Calculated properties

With ωB97M-V//ωB97X-D3(BJ), we obtain for gaseous ZnCl(NEtMe) (name: chloro(ethylmethylamido)zinc) a ΔE for cation relaxation from the neutral equilibrium structure of -0.17 eV.
With ωB97M-V//ωB97X-D3(BJ), we obtain for gaseous SnH2(OH) (name: dihydrido(hydroxo)tin) a ΔE for cation relaxation from the neutral equilibrium structure of -0.98 eV and an E(anion, optimized) − E(anion, neutral geometry) of -0.64 eV.
With ωB97M-V//ωB97X-D3(BJ), we obtain for gaseous ZnH(OtBu) (name: (tert-butoxo)hydridozinc) a ΔE for cation relaxation from the neutral equilibrium structure of -0.38 eV.
With ωB97M-V//ωB97X-D3(BJ), we obtain for gaseous TaCl5(thf) (name: pentachloro(tetrahydrofuran)tantalum) a ΔE for cation relaxation from the neutral equilibrium structure of -0.99 eV and an E(anion, optimized) − E(anion, neutral geometry) of -0.30 eV.
Calculations on gaseous CH2FCHF (name: 1,2-difluoroethyl radical) with ωB97M-V//ωB97X-D3(BJ) yield a ΔE for cation relaxation from the neutral equilibrium structure of -1.02 eV and an E⁻(R_anion) − E⁻(R_neutral) for an anion made of weakly interacting fragments of -1.73 eV.
With ωB97M-V//ωB97X-D3(BJ), we obtain for gaseous GeH(GeH3) (name: (germyl)hydridogermanium) a ΔE for cation relaxation from the neutral equilibrium structure of -0.55 eV and an E(anion, optimized) − E(anion, neutral geometry) of -0.11 eV.
Calculations on gaseous PtBr2(CO)2 (name: dibromodicarbonylplatinum) with ωB97M-V//ωB97X-D3(BJ) yield a ΔE for cation relaxation from the neutral equilibrium structure of -0.59 eV and an E(anion, optimized) − E(anion, neutral geometry) of -0.90 eV.
Calculations on gaseous Al2Me6 (name: trimethylaluminium dimer) with ωB97M-V//ωB97X-D3(BJ) yield a ΔE for cation relaxation from the neutral equilibrium structure of -1.12 eV.
Calculations on gaseous SiH2(SMe) (name: dihydrido(methanethiolato)silicon) with ωB97M-V//ωB97X-D3(BJ) yield a ΔE for cation relaxation from the neutral equilibrium structure of -0.91 eV and an E(anion, optimized) − E(anion, neutral geometry) of -0.72 eV.
With ωB97M-V//ωB97X-D3(BJ), we obtain for gaseous TaO(OH)2 (name: dihydroxooxotantalum) a ΔE for cation relaxation from the neutral equilibrium structure of -0.48 eV and an E(anion, optimized) − E(anion, neutral geometry) of -0.11 eV.
Calculations on gaseous AuBr3 (name: gold tribromide) with ωB97M-V//ωB97X-D3(BJ) (remark: spin-contaminated) yield a cation relaxation energy (E_rearranged − E_neutral geometry) of -1.12 eV.
With ωB97M-V//ωB97X-D3(BJ), we obtain for gaseous SnMe3 (name: trimethyltin) a ΔE for cation relaxation from the neutral equilibrium structure of -0.92 eV and an E(anion, optimized) − E(anion, neutral geometry) of -0.59 eV.
With ωB97M-V//ωB97X-D3(BJ), we obtain for gaseous IrF2 (name: iridium difluoride) a ΔE for cation relaxation from the neutral equilibrium structure of -0.07 eV and an E(anion, optimized) − E(anion, neutral geometry) of -0.04 eV.
Calculations on gaseous CrF2 (name: chromium difluoride) with ωB97M-V//ωB97X-D3(BJ) yield a ΔE for cation relaxation from the neutral equilibrium structure of -0.36 eV and an E(anion, optimized) − E(anion, neutral geometry) of -0.50 eV.
Calculations on gaseous GaCl2(NMe2) (name: dichloro(dimethylamido)gallium) with ωB97M-V//ωB97X-D3(BJ) yield a ΔE for cation relaxation from the neutral equilibrium structure of -0.40 eV.
With ωB97M-V//ωB97X-D3(BJ), we obtain for gaseous BF2(NH2) (name: aminodifluoroborane) a ΔE for cation relaxation from the neutral equilibrium structure of -0.49 eV.
Calculations on gaseous Hthd (name: 2,2,6,6-tetramethyl-3,5-heptanedione (enol)) with ωB97M-V//ωB97X-D3(BJ) yield a ΔE for cation relaxation from the neutral equilibrium structure of -0.32 eV.
Calculations on gaseous SbCl2(OEt) (name: dichloro(ethoxo)antimony) with ωB97M-V//ωB97X-D3(BJ) (remark: the ion is at best metastable) yield a ΔE for cation relaxation from the neutral equilibrium structure of -0.71 eV.
Calculations on gaseous CdMe2 (name: dimethylcadmium) with ωB97M-V//ωB97X-D3(BJ) yield a ΔE for cation relaxation from the neutral equilibrium structure of -0.43 eV.
Calculations on gaseous CoHCl2 (name: dichlorohydridocobalt) with ωB97M-V//ωB97X-D3(BJ) yield a cation relaxation energy (E_rearranged − E_neutral geometry) of -2.44 eV and an E(anion, optimized) − E(anion, neutral geometry) of -0.74 eV.
With ωB97M-V//ωB97X-D3(BJ), we obtain for gaseous VCp2 (name: bis(cyclopentadienyl)vanadium) a ΔE for cation relaxation from the neutral equilibrium structure of -0.06 eV.
With ωB97M-V//ωB97X-D3(BJ), we obtain for gaseous IrCp(C2H4)(CO) (name: carbonyl(cyclopentadienyl)(ethylene)iridium) a ΔE for cation relaxation from the neutral equilibrium structure of -0.43 eV.
Calculations on gaseous YCl2(SH) (name: dichloro(sulfanyl)yttrium) with ωB97M-V//ωB97X-D3(BJ) yield a ΔE for cation relaxation from the neutral equilibrium structure of -0.68 eV and an E(anion, optimized) − E(anion, neutral geometry) of -0.12 eV.
With ωB97M-V//ωB97X-D3(BJ), we obtain for gaseous RuI(CO)3 (name: tricarbonyliodoruthenium) a ΔE for cation relaxation from the neutral equilibrium structure of -0.74 eV and an E(anion, optimized) − E(anion, neutral geometry) of -0.18 eV.